Simulation summary

When the C_Si defect near the polar-face SiO2/4H-SiC interface (1.4 Å into the 4H-SiC from interface 2, the C face, (000-1), of 4H-SiC against SiO2, at a site bonded to 4 C) is calculated with DFT-HSE06 (remark: one site in one model), the total spin magnetisation in charge state +2 is 0.00 Bohr magnetons, the shortest interatomic distance from the C atom to a bonded neighbor, C, charge state +2 is 1.283 angstrom and the IAO partial charge on C (charge state +2) is 0.02 e.
We ran DFT-HSE06 on V_O + F near the interface of a-SiO2 on a-InGaZnO4 (model 2) (2.3 Å into the amorphous InGaZnO4 from interface 1) (remark: one site in one model) and found that its total spin magnetisation in charge state +1 is 0.00 Bohr magnetons, its shortest interatomic distance from the F atom to a bonded neighbour, Ga, charge state +1 is 1.986 angstrom and its IAO partial charge on F (charge state +1) is -0.56 e.
When a Si dangling bond (backed by three Si) with added F near the interface of nitrided SiO2 on Si(001) (1.4 Å into the Si from interface 1) is calculated with DFT-HSE06 (remark: one site in one model), the total spin magnetisation in charge state 0 is 0.00 Bohr magnetons, the shortest interatomic distance from the F atom to a bonded neighbour, Si, charge state 0 is 1.605 angstrom and the IAO partial charge on F (charge state 0) is -0.53 e.